{"formula": "GeTc₂O₆", "sg": "P4₂/mnm, #136", "xc": "DFT-r2SCAN", "calculated minimum direct band gap [eV]": 1.16}
{"formula": "Na₂Al₃AsTe₄", "sg": "P1, #1", "xc": "HSEsol", "calculated minimum direct band gap [eV]": 2.54, "density [g/cm³]": 3.86}
{"formula": "Cs2CoF6", "sg": "Fm-3m", "xc": "r2SCAN+U", "calculated minimum direct band gap [eV]": 2.31}
{"formula": "BaSiO3", "sg": "Pnma", "xc": "DFT-HSE06", "calculated minimum direct band gap [eV]": 5.81}
{"formula": "SrPbMnO₄", "sg": "C2/m, #12", "xc": "r2SCAN+rVV10", "calculated minimum direct band gap [eV]": 1.19}
{"formula": "Li₁₀Cu₂BN₅", "sg": "C2/m, #12", "xc": "DFT-r2SCAN", "calculated minimum direct band gap [eV]": 0.31}
{"formula": "Cs₂SrSnI₆", "sg": "P4/mmm, #123", "xc": "DFT-HSE06", "calculated minimum direct band gap [eV]": 2.12}
{"formula": "ordered Cs₀.₅Rb₀.₅I", "sg": "P4/mmm, #123", "xc": "DFT-HSE06", "calculated minimum direct band gap [eV]": 4.93}
{"formula": "MgS", "sg": "F-43m", "xc": "DFT-HSE06", "calculated minimum direct band gap [eV]": 4.53}
{"formula": "NaBa2LuO2(O2)2", "sg": "C2", "xc": "DFT-HSE06", "calculated minimum direct band gap [eV]": 5.04}
{"formula": "Sr₃PCl₃", "sg": "Pm-3m, #221", "xc": "DFT-HSE06", "calculated minimum direct band gap [eV]": 2.48}
{"formula": "scheelite-type YAsO₄", "sg": "I4₁/a, #88", "xc": "DFT-HSE06", "calculated minimum direct band gap [eV]": 6.14}
{"formula": "Ca4Y2Th2Te11", "sg": "P-3m1", "xc": "DFT-HSE06", "calculated minimum direct band gap [eV]": 2.00}
{"formula": "Na₄Li₆Cr₅F₂₄", "sg": "Fddd, #70", "xc": "r2SCAN+U", "calculated minimum direct band gap [eV]": 1.92}
{"formula": "Cd3AsI3", "sg": "Pm", "xc": "DFT-HSE06", "calculated minimum direct band gap [eV]": 1.85}
{"formula": "ArFeF₄", "sg": "P2₁/c, #14", "xc": "r2SCAN+U", "calculated minimum direct band gap [eV]": 1.54}